Calculated properties

F9Hg3Rb in P6/mmm / r²SCAN / width of hyperbolic range: 0.56 eV / mean interband ε2 from 800 to 2500 nm: 2.3
Si2YZn4 in Cmmm / r²SCAN / width of hyperbolic range: 0.00 eV / mean interband ε2 from 800 to 2500 nm: 48
AgAl3Ga2 in C2/m / r²SCAN / width of hyperbolic range: 0.00 eV / mean interband ε2 from 800 to 2500 nm: 81
AlAuZn in Fddd / r²SCAN / width of hyperbolic range: 0.00 eV / mean interband ε2 from 800 to 2500 nm: 40
CrMo2 in P-3m1 / r²SCAN / width of hyperbolic range: 0.00 eV / mean interband ε2 from 800 to 2500 nm: 33
CuGe2P4Si in I-42m / r²SCAN / width of hyperbolic range: 0.00 eV / mean interband ε2 from 800 to 2500 nm: 9.3
AlCu2La in R-3m / r²SCAN / width of hyperbolic range: 0.00 eV / mean interband ε2 from 800 to 2500 nm: 34
Ag7Ga2In2 in C2/m / r²SCAN / width of hyperbolic range: 0.00 eV / mean interband ε2 from 800 to 2500 nm: 60
SrPtCuGe2 in I-4m2 / r²SCAN / width of hyperbolic range: 0.00 eV / mean interband ε2 from 800 to 2500 nm: 18
Ga3Sr in P6_3/mmc / r²SCAN / width of hyperbolic range: 0.00 eV / mean interband ε2 from 800 to 2500 nm: 33
Au4BaLa3 in Pm / r²SCAN / width of hyperbolic range: 0.00 eV / mean interband ε2 from 800 to 2500 nm: 38
Sc2AgSn3 in C2/c / r²SCAN / width of hyperbolic range: 0.00 eV / mean interband ε2 from 800 to 2500 nm: 46
AgIrMg2 in P4/mmm / r²SCAN / width of hyperbolic range: 0.00 eV / mean interband ε2 from 800 to 2500 nm: 29
BaLaPdS3 in Cmcm / r2SCAN+rVV10 / width of hyperbolic range: 0.35 eV / mean interband ε2 from 800 to 2500 nm: 3.8
Ge2NiRhSr2 in Ibam / r2SCAN+rVV10 / width of hyperbolic range: 0.00 eV / mean interband ε2 from 800 to 2500 nm: 25
Cu4RhSc5 in P4/mmm / r²SCAN / width of hyperbolic range: 0.00 eV / mean interband ε2 from 800 to 2500 nm: 22
Ag2La2Y in P2_1/m / r²SCAN / width of hyperbolic range: 0.00 eV / mean interband ε2 from 800 to 2500 nm: 45
Au3Ba2In4Rh in P-4m2 / r²SCAN / width of hyperbolic range: 0.00 eV / mean interband ε2 from 800 to 2500 nm: 38
Cu3Ga4 in C2/m / r²SCAN / width of hyperbolic range: 0.00 eV / mean interband ε2 from 800 to 2500 nm: 46
Y2Pt3AuGa4 in P-4m2 / r²SCAN / width of hyperbolic range: 0.00 eV / mean interband ε2 from 800 to 2500 nm: 43
Ag6Al4Sr in P-6m2 / r²SCAN / width of hyperbolic range: 0.00 eV / mean interband ε2 from 800 to 2500 nm: 47
Ca3RhIn3Sn2 in P-62m / r²SCAN / width of hyperbolic range: 0.00 eV / mean interband ε2 from 800 to 2500 nm: 22
CaRh2Sn2 in I4/mmm / r²SCAN / width of hyperbolic range: 0.00 eV / mean interband ε2 from 800 to 2500 nm: 25
Sc3Mg3PdPt2 in P-62m / r²SCAN / width of hyperbolic range: 0.00 eV / mean interband ε2 from 800 to 2500 nm: 42
Au4Ga2MgY in R-3m / r²SCAN / width of hyperbolic range: 0.00 eV / mean interband ε2 from 800 to 2500 nm: 53
La2PtZn3Ge4 in P-4m2 / r²SCAN / width of hyperbolic range: 0.00 eV / mean interband ε2 from 800 to 2500 nm: 38
Pd3Si5Sr2 in Ibam / r²SCAN / width of hyperbolic range: 0.00 eV / mean interband ε2 from 800 to 2500 nm: 38
Y3MgCu3 in Cmcm / r²SCAN / width of hyperbolic range: 0.00 eV / mean interband ε2 from 800 to 2500 nm: 43
Ag2Mg2Zr3 in Cmmm / r²SCAN / width of hyperbolic range: 0.00 eV / mean interband ε2 from 800 to 2500 nm: 50
Ag2RhZn5 in I4/mmm / r²SCAN / width of hyperbolic range: 0.00 eV / mean interband ε2 from 800 to 2500 nm: 30
Au4GaMg5 in P4/mmm / r²SCAN / width of hyperbolic range: 0.00 eV / mean interband ε2 from 800 to 2500 nm: 39
Pt2SbTe in R3m / r2SCAN+rVV10 / width of hyperbolic range: 0.00 eV / mean interband ε2 from 800 to 2500 nm: 40